First-principles data

N4NbZr3 [R-3m, #166], Ta_{Nb} center, 1-in-4 replacement by SG4 → DOS near EF (about ±0.4 eV) 0.359 states/eV per atom
Ag3Pd12V [P4/mmm, #123], neutral vanadium antisite on the silver site (site 1 of 2), 32-atom supercell, referenced to the pure elements by SevenNet-0 (machine-learned potential) → E_form -1.03 eV
AgAl3Y2Zn4 [C222, #21], Co_{Zn} center (site 2 of 3), 1-in-12 replacement by PET-OMat-S (machine-learned potential) → energy of substitution 0.03 eV
Al2As2Ga2PSb [P1, #1] by SCAN → CBM effective mass 0.15 m0
YLu5Ru4Ni2 [I4/mmm] by r2SCAN → DOS near EF (about ±0.4 eV) 0.494 states/eV per atom, polycrystalline shear modulus in the Voigt-Reuss-Hill approximation 56.04 GPa, Young's modulus (Voigt–Reuss–Hill average) 145.5 GPa, mixing enthalpy with respect to P4/mmm Y3Ru2Ni and P4/mmm Lu3Ru2Ni 4.460 meV per atom, Poisson's ratio from the Hill-averaged bulk and shear moduli 0.298, polycrystalline longitudinal elastic wave velocity vl 4.155 km/s
ordered MoSe0.5Te1.5 [P1, #1], Cl_{Se} center (site 1 of 2), 1-in-4 replacement by r2SCAN+rVV10 → cell spin magnetic moment 1 Bohr magnetons, maximum site-projected spin moment 0.592 Bohr magnetons
CdCu2SSnTe3 [Cm, #8], Cl_{Te} center (site 2 of 2), 1-in-12 replacement by r2SCAN → unit-cell parameter a 8.469 Å, unit cell dimension b 8.538 Å, lattice parameter c 7.411 Å, mean distance between the dopant and its 4 nearest neighbours 2.693 Å, volume change per atom -0.967 %
LaCu4Ga6 [P-6m2], neutral Cu vacancy (9-fold site), 33-atom cell by optB88-vdW → DOS near EF (about ±0.4 eV) 0.342 states/eV per atom
CoH6KRb2(110) surface [Fm-3m, #225], d_slab = 5.9 Å by r2SCAN → IP 2.49 eV
HfSeTe [P-3m1, #164], two-dimensional (2D) nanosheet, thickness of 3 layers by r2SCAN+D3(BJ) → avg. NN distance rNN 2.736 Å, thickness d from the bottommost to the topmost atom 16.34 Å, mean layer spacing 6.527 Å
AsCuNaRb [P21/m, #11] by TASK → CBM effective mass 0.31 m0
Ba2Pt3 [Cmce], (110) surface, 7.3 Å film by r2SCAN → work function 2.88 eV
AuTa5 [Cmmm, #65] by HSE06 → ΔEf -0.02 eV atom⁻¹
PdSe6WZr [Cm, #8] by r2SCAN+D3(BJ) → mean layer spacing 6.076 Å
CaPt2In [P63/mmc], (10-10) surface, 11.8 Å film by HSE06 → DOS near EF (about ±0.2 eV) 0.297 states/eV per atom
ordered Mg0.75Cd0.25O [Cmmm, #65], Hg_{Cd} center, 1-in-4 replacement by r2SCAN+SOC → calculated widest gap in the density of states around EF 2.265 eV, calculated energy gap between occupied and unoccupied states 2.265 eV